| Crystal | Symmetry | System | Functional | Result |
|---|---|---|---|---|
| GeO8Zr3 | I-42m, tetragonal | -1.6% uniaxial deformation along [001] | DFT-PBEsol | strain energy per atom 2.807 meV per atom; uniaxial stress σ (positive in tension) -5.051 GPa |
| wurtzite-stannite Ag2HgSe4Sn | - | -1% uniaxial deformation along [001] | DFT (r2SCAN) | strain energy per atom 0.501 meV per atom; uniaxial stress σ (positive in tension) -0.550 GPa |
| orthorhombic In2O12W3 | - | (001) biaxial strain, ε = -1.5% | DFT (r2SCAN) | strain energy per atom 1.718 meV per atom; average of the two in-plane principal stresses (tension taken as positive) -0.988 GPa |
| ordered Ba0.25Sr0.75PtTe | C2/m, monoclinic | +1% uniaxial deformation along [010] | hybrid DFT (HSE06) | strain energy per atom 1.194 meV per atom; uniaxial stress σ (positive in tension) 1.238 GPa |